DFT results

We ran r2SCAN+rVV10 on a 2D form of SnPtSe4 (tin platinum selenide) [P2/c, No. 13] (2-layer) and found that its calculated lowest direct bandgap is 1.312 eV.